DFT results

r2SCAN run on triclinic N16Zr15 (P-1), Mg at an interstitial site finished: binding energy for single-Mg insertion = 1.71 eV, voltage for inserting one magnesium atom = 0.85 V, relaxation volume Ω_rel of an interstitial magnesium atom = 0.1 Å³, change in the cell's net magnetic moment due to a single magnesium interstitial = 0.00 μ_B
r2SCAN run on rhombohedral N2ScTi2 (R-3m) finished: B_0 = 191 GPa
r2SCAN+rVV10 run on rhombohedral Bi2GeS4 (R-3m) finished: B_0 = 40 GPa
DD-RSH-CAM with spin-orbit coupling run on triclinic Ga3N5Sr3 (P-1) finished: calculated energy by which the lowest direct gap exceeds the band gap with the DD-RSH-CAM functional = 0.00 eV
r2SCAN+rVV10 run on Zn4Te3Se (P-43m) finished: volume per atom = 26.6 Å^3/atom
G0W0 with spin-orbit coupling run on tetragonal Al2PSb (I-42d) finished: calculated VBM–CBM gap = 1.98 eV
r2SCAN+rVV10 run on monoclinic Cu2Ga3Y (C2/m) finished: formation energy from the elements = -0.45 eV atom⁻¹
r2SCANh run on tetragonal CdTe2Zn (I-42d), neutral vacancy on the Te sublattice finished: vacancy-induced change in total magnetic moment = 0.00 μ_B